Computed values

| formula | functional | remark | electrode work function (WF) after interface cleavage [eV] | unrelaxed work of separation [J m-2] |
|---|---|---|---|---|
| Sc3Ir deposited on amorphous HfO2 | r²SCAN | a learned potential made the glass | 3.10 | 3.72 |